Simulation summary

- Zn$_2$STe [P6$_3$mc], P3m1 site ordering, fraction of unlike pairs = 50%: DFT (LDA) energy relative to the P3m1 order with 25% unlike pairs 4.371 meV/atom
- HfSSe [P$\bar{3}$m1], P$\bar{3}$m1 site ordering, fraction of unlike pairs = 25%: DFT-r2SCAN (remark: doubtful: it includes the strain energy of another functional's geometry) energy relative to the P3m1 order with 25% unlike pairs -2.381 meV/atom
- GaAlN2 [P3m1], P3m1 order with 50% unlike pairs: optB86b-vdW (remark: doubtful: it includes the strain energy of another functional's geometry) energy relative to the P3m1 order with 25% unlike pairs 1.080 meV/atom
- SnSiC$_2$ [P6$_3$mc], P3m1 site ordering, fraction of unlike pairs = 50%: DFT-PBE (remark: doubtful: it includes the strain energy of another functional's geometry) energy relative to the P3m1 order with 25% unlike pairs -10.22 meV/atom
- Cd$_2$STe [P3m1], P3m1 site ordering, fraction of unlike pairs = 38%: PET-MAD-S 1.6 (machine-learned potential) energy relative to the P3m1 order with 25% unlike pairs 1.111 meV/atom
- HgZnSe2 [P63mc], P3m1 order with 50% unlike pairs: PET-MAD-S 1.6 (machine-learned potential) energy relative to the P3m1 order with 25% unlike pairs 0.519 meV/atom